Calculated properties

gaseous MoMe(CO)3, name: tricarbonyl(methyl)molybdenum by binary-encounter-Bethe (BEB) theory on Hartree-Fock orbitals with an ωB97M-V threshold (remark: not checked against measurements; Hartree-Fock's electronic state may differ from DFT's) => electron-impact TICS at 8 eV 0.0238 Å², electron-impact TICS at 10 eV 0.428 Å², electron-impact TICS at 12 eV 1.20 Å², electron-impact TICS at 15 eV 2.41 Å², electron-impact TICS at 20 eV 5.05 Å², electron-impact TICS at 30 eV 9.87 Å²
gaseous Rh(chd), name: (1,3-cyclohexadiene)rhodium by binary-encounter-Bethe (BEB) theory on Hartree-Fock orbitals with an ωB97M-V threshold (remark: not checked against measurements; Hartree-Fock's electronic state may differ from DFT's) => electron-impact TICS at 8 eV 0.473 Å², electron-impact TICS at 10 eV 1.18 Å², electron-impact TICS at 12 eV 2.31 Å², electron-impact TICS at 15 eV 4.61 Å², electron-impact TICS at 20 eV 8.85 Å², electron-impact TICS at 30 eV 14.9 Å²
gaseous Pd(PMe3), name: (trimethylphosphine)palladium by binary-encounter-Bethe (BEB) theory on Hartree-Fock orbitals with an ωB97M-V threshold (remark: not checked against measurements; Hartree-Fock's electronic state may differ from DFT's) => electron-impact TICS at 8 eV 0.310 Å², electron-impact TICS at 10 eV 1.06 Å², electron-impact TICS at 12 eV 2.21 Å², electron-impact TICS at 15 eV 4.29 Å², electron-impact TICS at 20 eV 8.49 Å², electron-impact TICS at 30 eV 14.3 Å²
gaseous Zr(MeCp), name: (methylcyclopentadienyl)zirconium by binary-encounter-Bethe (BEB) theory on Hartree-Fock orbitals with an ωB97M-V threshold (remark: not checked against measurements; Hartree-Fock's electronic state may differ from DFT's; a ground state's spin is unsure) => electron-impact TICS at 8 eV 1.82 Å², electron-impact TICS at 10 eV 3.35 Å², electron-impact TICS at 12 eV 5.02 Å², electron-impact TICS at 15 eV 7.06 Å², electron-impact TICS at 20 eV 10.6 Å², electron-impact TICS at 30 eV 15.5 Å²
gaseous InMeI, name: iodo(methyl)indium by binary-encounter-Bethe (BEB) theory on Hartree-Fock orbitals with an ωB97M-V threshold (remark: not checked against measurements) => electron-impact TICS at 8 eV 0.0706 Å², electron-impact TICS at 10 eV 0.505 Å², electron-impact TICS at 12 eV 1.91 Å², electron-impact TICS at 15 eV 3.95 Å², electron-impact TICS at 20 eV 6.94 Å², electron-impact TICS at 30 eV 10.3 Å²
gaseous Cu(OH)(Me-amd), name: (N,N'-dimethylacetamidinato)(hydroxo)copper by binary-encounter-Bethe (BEB) theory on Hartree-Fock orbitals with an ωB97M-V threshold (remark: not checked against measurements; Hartree-Fock's electronic state may differ from DFT's) => electron-impact TICS at 8 eV 0.0527 Å², electron-impact TICS at 10 eV 0.440 Å², electron-impact TICS at 12 eV 0.853 Å², electron-impact TICS at 15 eV 2.14 Å², electron-impact TICS at 20 eV 5.40 Å², electron-impact TICS at 30 eV 10.8 Å²
gaseous Rh(acac)(CO), name: (acetylacetonato)(carbonyl)rhodium by binary-encounter-Bethe (BEB) theory on Hartree-Fock orbitals with an ωB97M-V threshold (remark: not checked against measurements; Hartree-Fock's electronic state may differ from DFT's) => electron-impact TICS at 8 eV 0.0612 Å², electron-impact TICS at 10 eV 0.534 Å², electron-impact TICS at 12 eV 1.38 Å², electron-impact TICS at 15 eV 3.05 Å², electron-impact TICS at 20 eV 7.04 Å², electron-impact TICS at 30 eV 13.8 Å²
gaseous Si(OMe)2(OiPr), name: isopropoxodimethoxosilicon by binary-encounter-Bethe (BEB) theory on Hartree-Fock orbitals with an ωB97M-V threshold (remark: not checked against measurements) => electron-impact TICS at 8 eV 0.0802 Å², electron-impact TICS at 10 eV 0.355 Å², electron-impact TICS at 12 eV 0.596 Å², electron-impact TICS at 15 eV 1.86 Å², electron-impact TICS at 20 eV 5.70 Å², electron-impact TICS at 30 eV 12.3 Å²